ωB97M(2)//PBE0-D3(BJ) run on the gas-phase reaction InHEt2 → InEt2 + H (remark: not checked against measurements) finished: BDE_298 = 295.6 kJ mol⁻¹
r²SCAN-D4//PBE0-D3(BJ) run on gas-phase reaction PMe → P + Me finished: BDE_298 = 265.8 kJ mol⁻¹
r²SCAN-D4//PBE0-D3(BJ) run on the gas-phase reaction Mo(CO)5(NMe3) → Mo(CO)5 + NMe3 (remark: this method missed its lab check) finished: BDE_298 = 127.5 kJ mol⁻¹
PBE0-D3(BJ) run on gas-phase reaction MnI2 → MnI + I finished: BDE_298 = 310.4 kJ mol⁻¹, entropy of reaction, ΔS_rxn (T = 298 K, P = 1 bar) = 127 J/(mol K)
ωB97M-V//PBE0-D3(BJ) run on the gas-phase reaction SeMe(SH) → SeMe + SH (remark: not checked against measurements) finished: BDE_298 = 234.5 kJ mol⁻¹, Gibbs free energy change of the reaction at 298 K and 1 bar = 195 kJ mol⁻¹, Gibbs free energy change of the reaction at 500 K and 1 bar = 167 kJ mol⁻¹, Gibbs free energy change of the reaction at 700 K and 1 bar = 140 kJ mol⁻¹
CCSD(T)//PBE0-D3(BJ) run on gas-phase reaction Zr(NH2)(OMe)3 → Zr(NH2)(OMe)2 + OMe (remark: not checked against measurements) finished: BDE_298 = 471.6 kJ mol⁻¹
ωB97M-V//PBE0-D3(BJ) run on gas-phase reaction CdBr2 → CdBr + Br finished: BDE_298 = 332.4 kJ mol⁻¹, Gibbs free energy change of the reaction at 298 K and 1 bar = 291 kJ mol⁻¹, Gibbs free energy change of the reaction at 500 K and 1 bar = 262 kJ mol⁻¹, Gibbs free energy change of the reaction at 700 K and 1 bar = 232 kJ mol⁻¹
PBE0-D3(BJ) run on gas-phase reaction BiMe2(NMe2) → BiMe2 + NMe2 (remark: not checked against measurements) finished: BDE_298 = 171.2 kJ mol⁻¹, entropy of reaction, ΔS_rxn (T = 298 K, P = 1 bar) = 180 J/(mol K)
PBE0-D3(BJ) run on gas-phase reaction SeMe(NCO) → SeMe + NCO (remark: not checked against measurements) finished: BDE_298 = 257.1 kJ mol⁻¹, entropy of reaction, ΔS_rxn (T = 298 K, P = 1 bar) = 147 J/(mol K)
ωB97M(2)//PBE0-D3(BJ) run on gas-phase reaction BMe2F → BMe2 + F (remark: not checked against measurements) finished: BDE_298 = 708.2 kJ mol⁻¹
r²SCAN-D4//PBE0-D3(BJ) run on gas-phase reaction ZnMe(GeH3) → ZnMe + GeH3 finished: BDE_298 = 270.5 kJ mol⁻¹
ωB97M(2)//PBE0-D3(BJ) run on gas-phase reaction Hf(OMe)4(NH2Me) → Hf(OMe)4 + MeNH2 (remark: not checked against measurements) finished: BDE_298 = 72.5 kJ mol⁻¹